Calculated properties

When glassy As–Te–Se (25 at.% As, 49 at.% Te and 26 at.% Se) is calculated with r²SCAN+rVV10 (remark: a learned potential made the glass; its conductivities tend to be high), the k_min(300 K) in the Cahill-Pohl model is 0.24 W/m-K, the glass-limit thermal conductivity from Cahill's formula for T ≫ ΘD is 0.24 W/m-K, the longitudinal speed of sound is 2.15 km s⁻¹ and the shear-wave velocity VS is 1.13 km s⁻¹.

We ran r²SCAN+rVV10 on glassy TaBiNbOx (Ta:Bi:Nb = 50:26:24) (remark: a learned potential made the glass) and found that its k_min(300 K) in the Cahill-Pohl model is 0.66 W/m-K, its glass-limit thermal conductivity from Cahill's formula for T ≫ ΘD is 0.70 W/m-K, its longitudinal speed of sound is 3.62 km s⁻¹ and its shear-wave velocity VS is 2.00 km s⁻¹.

We ran r²SCAN+rVV10 on glassy Si:H (12 at.% H, mass density 2.167 g cm⁻³) (remark: a learned potential made the glass) and found that its k_min(300 K) in the Cahill-Pohl model is 1.0 W/m-K, its glass-limit thermal conductivity from Cahill's formula for T ≫ ΘD is 1.2 W/m-K, its longitudinal speed of sound is 7.35 km s⁻¹ and its shear-wave velocity VS is 4.31 km s⁻¹.

We ran r²SCAN+rVV10 on glassy NbBaTeOx (Nb:Ba:Te = 32:9:59) (remark: a learned potential made the glass) and found that its k_min(300 K) in the Cahill-Pohl model is 0.61 W/m-K, its glass-limit thermal conductivity from Cahill's formula for T ≫ ΘD is 0.64 W/m-K, its longitudinal speed of sound is 3.44 km s⁻¹ and its shear-wave velocity VS is 1.94 km s⁻¹.